{"formula": "ferroelectric orthorhombic zirconia", "case": "Ar at an interstitial site (Ar_i)", "xc": "HSE06", "distance from the Ar atom to its nearest neighbour, Zr (charge +4) [Å]": 2.49, "distance from the Ar atom to its nearest neighbour, O (charge 0) [Å]": 2.42, "distance from the Ar atom to its nearest neighbour, O (charge -1) [Å]": 2.43, "distance from the Ar atom to its nearest neighbour, O (charge -2) [Å]": 2.41}